[PBE0] Nowotny–Juza lithium zinc phosphide, -1.5% uniaxial strain along [001], other dimensions held: calculated electronic band gap = 2.49 eV; vs observed: unstrained LiZnP (half-Heusler, F-43m): band gap 2.04 eV